HSE06 run on ordered PbS0.2Se0.4Te0.4 [I4mm] finished: E_form = -0.51 eV per atom